DFT results

PBEsol run on (010)-oriented monoclinic LuO₂ surface (No. 12), 7.1 Å film finished: electron affinity = 1.75 eV